MgZnTe<sub>2</sub> (space group P-4m2), (001) biaxial strain, ε = -0.5% by WC → hole mass (harmonic mean over directions) 0.278 m_e
B2NP (space group P-4m2) by MS2 → hole mass (harmonic mean over directions) 0.306 m_e
cristobalite-type BPO<sub>4</sub> (space group I-4) by r2SCAN (remark: doubtful) → hole mass (harmonic mean over directions) 3.624 m_e
GaInBP<sub>3</sub> (space group P3m1) by PBEsol (remark: doubtful: the gap is so narrow that the bands may be inverted) → hole mass (harmonic mean over directions) 0.192 m_e